First-principles data

LiAlO<sub>2</sub> (R-3m) by SevenNet-l3i5+D3(BJ) (machine-learned potential) => formation energy -2.6 eV per atom [measured: LiAlO2 (phase not stated): formation enthalpy = -1189.6 kJ/mol (298 K)]
TaNb<sub>2</sub>AsBi<sub>2</sub> (Imm2) by rSCAN (remark: doubtful: it includes the strain energy of another functional's geometry) => formation energy 0.1 eV per atom
LiSb<sub>3</sub>O<sub>4</sub>Br<sub>2</sub> (Amm2) by LDA (remark: doubtful: it includes the strain energy of another functional's geometry) => formation energy -1.6 eV per atom
AgNiCu<sub>2</sub> (Pmm2) by LDA => formation energy 0.1 eV per atom
beta-Cu<sub>2</sub>HgI<sub>4</sub> (I-42m), ε_[001] = +3%, uniaxial by MACE-MPA-0+D3(BJ) (machine-learned potential) => lowest zone-centre optic mode frequency (negative when imaginary) 31.55 cm-1
3R-MoS2 (R3m), +3% uniaxial strain along [11-20] by LDA => computed min. direct gap 1.680 eV
MgZn<sub>5</sub>Te<sub>6</sub> (P3m1) by PBEsol (remark: without LO-TO splitting) => highest phonon wavenumber at q = 0 (without LO–TO splitting) 287 cm-1
Ti3Cu2Pd (P4/mmm), on the lattice of Ti3Ir2Pd by r2SCAN => mean nearest-neighbour distance 2.706 Å, average nearest-neighbor distance at the 12-coordinate Cu site 2.761 Å